Formula	System	Functional	Electron affinity (EA) [eV]
Bi2S3	two-dimensional structure	rVV10	5.52
GaCl3	sheet	GGA-PBEsol	3.91
BiSb5Se9	two-dimensional structure, uniaxial strain of +2.4% in the sheet plane, transverse to the shortest primitive vector, no Poisson relaxation	HSE06@PBE	4.84
WSSe	two-dimensional structure, ε_biax = +0.5% in plane	GGA-PBE	3.81